Simulation summary

| crystal | case | method | remark | areal density of contacts from the film's Al to the electrode's Ti [per nm²] | shortest length of contacts from the film's Al to the electrode's Ti [Å] | mean length of contacts from the film's Al to the electrode's Ti [Å] | areal density of contacts from the film's Sc to the electrode's Ti [per nm²] | shortest length of contacts from the film's Sc to the electrode's Ti [Å] | mean length of contacts from the film's Sc to the electrode's Ti [Å] |
|---|---|---|---|---|---|---|---|---|---|
| capacitor at V = 0 (film: wurtzite Al0.67Sc0.33N (0001), both electrodes: TiN (111) with Ti termination) | 8 cation planes thick, ordered alloy with zigzag chains of the rarer cation, rock-salt TiN strained to fit the film, single domain, with 1/3 F added for each outermost cation at its top interface, polarized away from the top interface, at the interface that the polarization points away from | r²SCAN+rVV10 | not checked against measurements; the electrode is strained by up to 5.6%; an interface reacted; the film reconstructed here | 21.7 | 2.80 | 2.98 | 10.9 | 3.21 | 3.23 |